CH2CH2OH adsorbed on Ir(111) precovered with 2.9 PF3 per nm², 1.03 nm² cell
functional: rev-vdW-DF2
shortest interfacial C–Ir bond, adsorbate C to surface Ir: 2.12 Å
shortest interfacial O–Ir bond, adsorbate O to surface Ir: 2.24 Å
d(C–H) in the adsorbate: 1.10 Å
C-C bond length of the adsorbed species: 1.51 Å
d(C–O) in the adsorbate: 1.47 Å
d(O–H) in the adsorbate: 0.98 Å